* Mg1 O9 Zr4 [C2/m, monoclinic], temp. 300 K: r2SCAN meta-GGA lattice thermal conductivity 6.5 W/(m K), isotopically pure lattice thermal conductivity 6.6 W/(m K), lattice thermal conductivity in 100 nm grains 4.9 W/(m K), lattice thermal diffusivity 2.5 mm²/s, isochoric heat capacity 2.63 MJ/(m³ K), heat capacity weighted anharmonic linewidth percent of frequency 2.5
* Cl3 Y1 [C2/m, monoclinic], electrons: r2SCAN+SOC Seebeck coefficient at 600 K (doping 1e+18 per cm³) -734 μV/K, Seebeck coefficient at 600 K (doping 1e+19 per cm³) -536 μV/K, Seebeck coefficient at 600 K (doping 1e+20 per cm³) -340 μV/K, Seebeck coefficient at 600 K (doping 1e+21 per cm³) -154 μV/K